DFT results

Formula & Case & Method & Remark & Enthalpy of mixing from the two-dimensional end members CaBiS₂F and BaBiS₂F of the same structure type [meV/atom] \\
\hline
ordered Ba₀.₇₅Ca₀.₂₅BiS₂F & isolated sheet & PBE & doubtful: the cell and its end members may not have kept one structure & 8.227 \\
ordered Ba₀.₅Ca₀.₅BiS₂F & isolated sheet & PBEsol & doubtful: it includes the strain energy of another functional's geometry & 13.47 \\